[MACE-MPA-0 (machine-learned potential)] CaMn2Ga2 (space group I4/mmm): elastic modulus C44 = 47.47 GPa, VRH Poisson's ratio = 0.306
[r2SCAN] Fe2SbBr (space group R-3m): density of states within about 0.2 eV of the Fermi energy = 1.061 states/eV per atom, mean Fermi velocity ⟨vF⟩ = 2.618 10⁵ m/s, spin polarization near EF = -34.13 %, highest spin magnetic moment among all atomic sites = 2.929 μB
[r2SCAN] InGa2PAs2 (space group Imm2): ΔEf = -0.4 eV per atom
[WC] In5P4As (space group I-4): electron effective mass = 0.03 m_0
[PBEsol] fluorite-type ScH2 (space group Fm-3m): ΘD (elastic) = 775.4 K
[PBEsol] LaTiAl2O6 (space group I-42m), at 1.5 GPa: highest spin magnetic moment among all atomic sites = 1.034 μB
[PBE+D3(BJ)] BiSbCl6, sheet: valence band maximum below the vacuum level = 7.2 eV
[PBEsol] CdMnS2 (space group R-3m), on the lattice of CdMnSe2: magnetic moment = 0.0 μB per atom
[MACE-MPA-0 (machine-learned potential)] strontium ruthenium tin oxide Sr3Ru2SnO9 (space group P4/mmm): bulk modulus K = 158 GPa
[SevenNet-l3i5 (machine-learned potential)] Fe3Co2Pd5 (space group C2/m): isotropic shear modulus μ (Hill approximation) = 61.06 GPa, aggregate Young's modulus Y (VRH) = 163.7 GPa, VRH Poisson's ratio = 0.341, longitudinal acoustic velocity (polycrystalline average) = 5.046 km/s, polycrystalline transverse sound velocity = 2.482 km/s, ΘD (elastic) = 346.8 K
[PET-OMat-S (machine-learned potential)] V2Al (space group P42/mnm), -1.2% biaxial strain in the (001) plane: cell volume per atom = 14 Å³ per atom
[revPBE] platinum nickel silicide PtNi3Si4 (space group Pm), at 5 GPa: calculated band gap = 0.0 eV
[PBE] iron nickel boride FeNiB2 (space group Pmc21), uniaxial strain ∥ [100]: -1.5%: calculated band gap = 0.0 eV
[MACE-MPA-0 (machine-learned potential)] CdSnHg2Se4 (space group Pmmm): cell volume per atom = 25 Å³ per atom
[r2SCAN] LaCuOTe (space group P4/nmm): cell volume per atom = 20 Å³ per atom
[PET-OMat-S (machine-learned potential)] Ir-Co compound IrCo7 (space group P-6m2): cell volume per atom = 12 Å³ per atom
[PBEsol] TiHfCN (space group R3m), +3.6% uniaxial strain along [1-100]: calculated band gap = 0.0 eV
[WC] barium strontium zirconium oxide BaSrZr2O6 (space group Cmmm): ΔEf = -3.6 eV per atom
[PBEsol] Fe-Pt-Pd compound Fe6PtPd (space group P4/mmm): density of states within about 0.2 eV of the Fermi energy = 1.136 states/eV per atom, spin polarization near EF = -49.98 %, highest spin magnetic moment among all atomic sites = 2.711 μB
[PBE] In4GaAl2P7 (space group R3m), +3% uniaxial strain along [11-20]: calculated direct band gap = 0.571 eV
[LDA] Ga2NP (space group Cm): density of states within about 0.4 eV of the Fermi energy = 0.019 states/eV per atom
[r2SCAN] CsCl-type IrGa, in the unit cell of IrAl (remark: doubtful: differences from other cells or methods may come from unequal k-meshes, smearings or other settings): longitudinal acoustic velocity (polycrystalline average) = 4.888 km/s, polycrystalline transverse sound velocity = 2.111 km/s, ΘD (elastic) = 298.8 K
[GFN1-xTB (tight binding)] LiCdC12 (space group P6/mmm) (remark: without LO-TO splitting): highest phonon wavenumber at q = 0 (without LO–TO splitting) = 1426 cm⁻¹
[PBEsol] B2 RuAl, ε = +1.6% along [001], all other strain components zero: mean nearest-neighbour distance = 2.591 Å, shortest Al nearest-neighbour distance = 2.591 Å, first-shell Al bond distance (max.) = 2.591 Å